diamond cubic Si, F interstitial complexed with a substitutional Se atom, charge +1; r2SCAN (remark: such values missed their lab check; one k-point can split like atoms by about 0.3 eV; the frozen core may make Si's shifts 10 to 20% too large); initial-state chemical shift of the Si 2p binding energy with respect to the defect-free host, averaged over 2 atoms located 2.5 Å from the center of the defect: 0.95 eV; Si 2p XPS binding energy shift from the pristine host (initial-state approximation, one atom 2.6 Å away from the defect center): 0.95 eV; Si 2p XPS binding energy shift from the pristine host (initial-state approximation, one atom 2.9 Å away from the defect center): 0.83 eV; initial-state chemical shift of the Si 2p binding energy with respect to the defect-free host, averaged over 2 atoms located 3.8 Å from the center of the defect: 0.40 eV; initial-state chemical shift of the Si 2p binding energy with respect to the defect-free host, averaged over 2 atoms located 3.9 Å from the center of the defect: 0.41 eV; silicon 2p initial-state chemical shift in binding energy, referenced to the perfect lattice and averaged over the 3 atoms in the lower-valued of 2 distinct sets lying 4.0 Å from the centre of the defect: 0.11 eV
amorphous In-Ga-Zn oxide (In:Ga:Zn = 2:1:3), 12 O atoms (those within 4 Å of the defect) at an O vacancy holding one H (charge -1; as H on metal; the missing O was bonded to 2 In, 1 Ga and 1 Zn; nearest metals In at 2.1 Å, Zn at 2.1 Å, Ga at 2.1 Å, In at 2.2 Å and Zn at 3.3 Å); r2SCAN (remark: not checked against measurements; a learned potential made the glass; metals trap two of the electrons, and in HSE06 such forms are almost never as stable as charge +1; includes a lasting rearrangement of the glass; without the cell's charged background, about 0.2 eV higher per unit of positive charge); average initial-state O 1s core-level binding energy shift relative to the same atoms in the defect-free structure: -0.02 eV
GaP (#216), Y substituting for Ga at an intrinsic stacking fault (ISF) on (111), charge 0; HSE06 on r²SCAN geometries (VASP) (remark: not checked against measurements); E_seg at the site nearest the fault plane, negative for binding: -0.180 eV
clean Rh(111) surface, F atom (bonded to N; one of 3 alike) of intact adsorbed NF3, coverage 1.01 per nm²; r²SCAN ΔSCF on r²SCAN+rVV10 geometries (remark: not checked against measurements; at best metastable, as a reacted form is lower); F 1s CLS vs. N-bonded F in gas-phase NF₃ (WF of the adsorbate-free surface added): -4.11 eV; initial-state part of BE(F 1s) + Φ(adsorbate-free surface) − BE(1s of N-bonded F in NF₃ gas): 0.32 eV; final-state term of ΔBE(F 1s) vs. F bonded to N in gas-phase NF₃, after adding the work function Φ of the adsorbate-free surface: -4.43 eV
h-BN (P63/mmc), Br on N's site; G0W0 from r²SCAN + r²SCAN+rVV10 relaxation energies (remark: an unsure finite-size correction; the host's gap may be too narrow; not converged with the cell's size; not checked against measurements); (+2/+1) CTL above the VBM: 2.34 eV
a-Ta₂O₅ (4.7 OH/nm²), bis(ethylcyclopentadienyl)ruthenium adsorbed on a full inhibitor layer of ethanol (bound by EtOH + OH* → C2H5O* + H2O; 4.7 per nm²), 1.27 nm² cell; transition-state theory on HSE06-D3(BJ)//r²SCAN+rVV10 (remark: not checked against measurements; one patch of a glass that a learned potential made; the slab has a lower form; with estimated vibrations); decadic logarithm of the molecular desorption rate constant in s⁻¹ at 150 °C: 11.3; decadic logarithm of the molecular desorption rate constant in s⁻¹ at 250 °C: 12.7
NiAl (#221), substitutional Mn impurity at the Al site, rich limits set by the pure elements or spontaneous vacancies, ignoring other compounds; RPBE on r²SCAN geometries (remark: not checked against measurements); dissolution energy of Mn from bulk Mn (Ni-rich): -0.30 eV; dissolution energy of Mn from bulk Mn (Al-rich): 0.74 eV
(0001) face of ruthenium with 25% of its hcp hollows filled by oxygen in a 2×2 superstructure, C atom (in C2H5; bonded to 2 H and C, and to Ru of the surface) of reacted GaEt3 (split into C4H10Ga (on Ru) and C2H5 (on Ru)), coverage 0.99 per nm²; r²SCAN ΔSCF on r²SCAN+rVV10 geometries (remark: its lab check passed, but had no case like this; other products may be lower); BE(C 1s) relative to the Fermi edge with single-line experimental calibration: 282.71 eV
aqueous complex formation ([Cu(H₂O)₆]^2+ + C₂H₆O₇P₂^2- = [Cu(C₂H₆O₇P₂)(H₂O)₃] + 3 H₂O), ligand, in any protonation state: 1-hydroxyethane-1,1-diphosphonate; LC-ωPBE-D3(BJ)/SMD//B3LYP-D4 with no outer waters (remark: the same calculation in ωB97M-V/SMD missed its lab check; the method's mean absolute error on like measurements is 8.8 log units); log K for binding at 25 °C: 19.8
the gas-phase reaction WF5(OEt) → WF5 + OEt; ωB97M(2)//PBE0-D3(BJ) (remark: not checked against measurements); reaction enthalpy for bond cleavage at 298 K: 388.8 kJ mol⁻¹
ZnO (P63mc) at a doping level of 2.6×10²¹ cm⁻³ (6.25% substitution of Zn by Ca), periodic array of neutral dopants, at the undoped r2SCAN lattice, no spin-orbit coupling; TASK on r²SCAN geometries (remark: not checked against measurements); change in VBM energy due to doping, with the host atom cores as reference: -0.001 eV; unfolded spectral weight of the valence band maximum: 89 %; Ca character of the VBM: 0.4 %; ΔE_CBM (doped minus undoped, host cores aligned): 0.176 eV; unfolded weight at the conduction band edge Ec: 92 %; Ca character of the CBM: 0.8 %
hexagonal GaN, substitutional Ni impurity at the Ga site, charge -1, spin 1, about C1 symmetry, nucleus: Ni with 4 N at 2.01 to 2.03 Å, part of the defect and with the most spin; PBEsol on HSE06 geometries; net unpaired spin inside the atomic Voronoi polyhedron: 1.461 electrons
3-atom platinum nucleus on clean TiN(111) (Ti-terminated), lowest flat-lying form; PBEsol (remark: includes a change of the slab's own moment; the slab's magnetism may be an artefact); r_min(Pt-Pt) within the cluster: 2.82 Å; shortest adsorbate–Ti(surface) distance: 2.44 Å; sum of the Bader charges of the cluster atoms: -2.98 e; Σm_Hirshfeld over the cluster atoms (spin only): 0.0 Bohr magnetons; adhesion energy relative to the free cluster frozen in its supported geometry (positive = bound): 17.28 eV
a-SiO₂ (4.1 OH/nm²), C atom (in a molecule with no bond to the surface; bonded to 2 H and 2 C) of intact adsorbed EtCOOH, coverage 0.69 per nm²; r²SCAN on r²SCAN+rVV10 geometries (remark: one small patch, and a learned potential made the glass; the surface is metastable, as it has a lower form); ground-state QTAIM charge of C: 0.05 e; net Bader charge of the core-ionized carbon atom, core-hole charge included: -1.05 e; extra electrons in the adsorbate's Bader volumes with the core hole relative to the ground state (overestimate of charge transfer): 0.07
MgO (Fm-3m), vanadium (V, which isn't a vacancy) on Mg's site; DD-RSH-CAM (remark: this method missed its lab check on levels); zero-phonon energy for hole capture at a centre of charge 0: 4.93 eV; Franck–Condon shift for hole capture at charge 0: 1.38 eV; average phonon energy for hole capture in charge state 0: 78 meV; Huang–Rhys factor S (lower bound, hole capture, q = 0): 17.6; classical barrier height Eb for nonradiative h⁺ capture at q = 0: 2.29 eV; Eem (radiative h⁺ capture, initial charge 0): 3.55 eV
hydroxylated α-Al2O3(0001), with 15.3 bridging OH per nm², ordered monolayer of the silanetriol C12H12O3Si (O-H* + R-Si(OH)3 → O-Si(OH)2R* + H2O, R = biphenyl-4-yl); BEEF-vdW on rev-vdW-DF2 geometries (remark: not checked against measurements; the silanes aren't cross-linked; a small difference, which magnifies errors); reaction energy ΔEr per molecule inserted into the monolayer (from 3.41 to 5.11 molecules/nm², negative if downhill): 4.0 eV
the aqueous oxidation of the Si-Si bond of SiH2(OH)-SiH2CH3 (a cluster model of carbon-doped silicon) by H2O2, 3 further explicit waters, etchant at 1 mol/L, multistep oxidation; LC-ωPBE-D3(BJ)/SMD//B3LYP-D4 (remark: this method missed its lab check); Gibbs free energy of association of the separated reactants into the reactant complex at 25 °C: 26.9 kJ mol⁻¹; relative Gibbs free energy of TS1 (Si-O bond forming and 2 H transfers, 25 °C, separated reactants set to zero): 88.8 kJ mol⁻¹; free energy ΔG of the reaction intermediate referenced to infinitely separated reactants (adduct, 25 °C): 90.4 kJ mol⁻¹; ΔG‡ of TS2 for Si–O formation with Si–Si cleavage, O–O cleavage and H transfer at 25 °C, measured from the separated reactants: 133.1 kJ mol⁻¹; ΔGPC relative to isolated reactants (T = 25 °C): -517.1 kJ mol⁻¹
amorphous 4:1:1 indium-gallium-zinc oxide, In atom (bonded to 5 O; 2.14 Å from the defect) at an O vacancy holding one H (charge -1; as H on metal; the missing O was bonded to 2 In and 1 Ga; nearest metals In at 1.7 Å, In at 1.8 Å, In at 2.1 Å, In at 3.0 Å and In at 3.6 Å); r2SCAN (remark: not checked against measurements; a learned potential made the glass; it may ionize in a larger cell; metals trap two of the electrons, and in HSE06 such forms are almost never as stable as charge +1; without the cell's charged background, about 0.2 eV higher per unit of positive charge; with the core hole its sign may differ); initial-state In 1s core-level shift (CLS) from the mean In binding energy in the defect-free film: 0.38 eV; In 1s binding energy shift in the initial-state approximation, relative to the same atom without the defect: 0.08 eV
amorphous 5:1:6 indium-gallium-zinc oxide, O atom (of a hydroxyl; neighbours Zn at 2.12 Å (which has 4 O), Zn at 2.18 Å (4 O), In at 2.22 Å (5 O); H at 0.972 Å; 0.97 Å from the defect) at interstitial H (charge +1; as a hydroxyl; nearest metals Zn at 2.5 Å, Zn at 2.6 Å, In at 2.7 Å, In at 3.0 Å and Zn at 3.3 Å); LAK with a full core hole on r²SCAN geometries (remark: such values missed their lab check; a learned potential made the glass); ΔE_onset (O K-edge XAS, relative to the same atom without the defect): 1.77 eV; E_centroid(with defect) − E_centroid(without defect) for the same atom's O K-edge absorption: 0.62 eV
Pt(111) with adsorbed NO; RPBE//rev-vdW-DF2 (remark: the same calculation in rev-vdW-DF2 missed its lab check); adsorption energy (negative values indicate binding): -1.37 eV; formation energy E_f with respect to gaseous NH₃, H₂O and H₂: 2.73 eV
a single Mo adatom at a close-packed step, with Ti in every second site of its edge, of Mo(110); r²SCAN+rVV10 (remark: this method missed its lab check on metal adatoms; the adatom is metastable, as it's lower once it enters or rearranges the surface; the program warned about an electronic state; the slab's magnetism may be an artefact; the added element's arrangement is assumed); adatom adsorption energy at the lower step edge, referenced to the isolated atom (negative if bound): -5.558 eV
2-atom Mo cluster on the Cu(111) surface, lowest flat-lying form; r²SCAN+rVV10; r_min(Mo-Mo) within the cluster: 2.04 Å; shortest adsorbate–Cu(surface) distance: 2.53 Å; sum of the Bader charges of the cluster atoms: 0.58 e; Σm_Hirshfeld over the cluster atoms (spin only): 0.0 Bohr magnetons; adhesion energy relative to the free cluster frozen in its supported geometry (positive = bound): 4.52 eV
B₄C (#8), Co interstitial, with the pure elements as reservoirs; r²SCAN with HSE06 band edges (remark: a lower state may be missing; not checked against measurements); formation energy with the Fermi level at midgap: 3.28 eV; q minimizing the formation energy E_f(q) at EF = Eg/2 above the VBM: 0.00 e
reaction Cu(acac)2(g) + 2 [Al(N(CH3)2)3]2(g) + 4 H2(g) → CuAl2(s) + 2 Al(N(CH3)2)2(acac)(g) + 8 HN(CH3)2(g), acac: acetylacetonate; rev-vdW-DF2 (remark: this method missed its lab check, putting depositions too far uphill); electronic energy change of the reaction, ΔE: 0.28 eV; ΔrG at 200 °C, pi = 1 bar for every gas: -2.51 eV; ΔrG at 300 °C, pi = 1 bar for every gas: -3.19 eV; ΔrG at 400 °C, pi = 1 bar for every gas: -3.85 eV
SiI3N(CH3)2 adsorbed on Si-terminated tetragonal MoSi2(112); detailed balance with unit sticking on optB88-vdW//rev-vdW-DF2 (remark: the same calculation in rev-vdW-DF2 missed its lab check on binding energies); base-10 logarithm of the desorption rate constant in s⁻¹ at 200 °C: 6.4; base-10 logarithm of the desorption rate constant in s⁻¹ at 300 °C: 8.6; base-10 logarithm of the desorption rate constant in s⁻¹ at 400 °C: 10.1
amorphous 2:3:1 indium-gallium-zinc oxide, In atom (bonded to 6 O; 2.75 Å from the defect) at interstitial H (charge +1; as a hydroxyl; nearest metals In at 2.7 Å, In at 2.8 Å, In at 2.9 Å, In at 2.9 Å and In at 3.0 Å); r2SCAN (remark: such values missed their lab check, which had only other elements; a learned potential made the glass; the sign means little, as η is near 1); QCC C_Q for In-115: -284 MHz; η (EFG): 0.95
zinc-blende GeSi, substitutional La impurity at the Si site; r²SCAN with HSE06 band edges (remark: this method missed its lab check); upper limit of the stable charge-state range: 1 e; lower end of the stable charge-state range: -1 e
one Cu atom on a free-standing 1H-MoSe₂ sheet with an O impurity on one Se site of the upper surface; rev-vdW-DF2 on r²SCAN+rVV10 geometries (remark: the same calculation in r2SCAN+rVV10 missed its lab check; the path crosses beside the opening); transition-state energy for penetration relative to the free atom: 0.71 eV; transition-state energy for passing through the sheet, relative to an adatom on the pristine sheet: 1.93 eV
Co(0001) with adsorbed CH₃C(O)O; optB88-vdW//rev-vdW-DF2 (remark: the same calculation in rev-vdW-DF2 missed its lab check); formation energy E_f with respect to gaseous CH₄, H₂O and H₂: 1.14 eV
HfZrO₄ (#2), substitutional Ta impurity at the Zr site, an ordered alloy; r2SCAN (remark: the spin is unsure); no. of unpaired electrons for defect charge +1: 0.0; no. of unpaired electrons for defect charge 0: 1; no. of unpaired electrons for defect charge -1: 2; local magnetic moment on the Ta atom in charge state 0, within its PAW sphere: 0.63 Bohr magnetons; local magnetic moment on the Ta atom in charge state -1, within its PAW sphere: 1.11 Bohr magnetons
a-HfO₂ (6.7 OH/nm²), inhibitor layer of butylamine (bound by BuNH2 + OH* → C4H10N* + H2O), 1.19 nm² cell, 0.8 molecules per nm²; r²SCAN+rVV10 (remark: one patch of a glass that a learned potential made); van der Waals footprint of the molecules as a fraction of the surface area: 0.22; diameter of the largest gap in the layer: 8.6 Å; ⟨z_top⟩ of the adsorbed molecules relative to the surface: 4.0 Å
Ge4Se3S (P-1), C on Ge's site, an ordered alloy, on the 2i site with 3 Se neighbours at a mean 2.55 Å; DD-RSH-CAM; lower end of the stable charge-state range: 0.00 e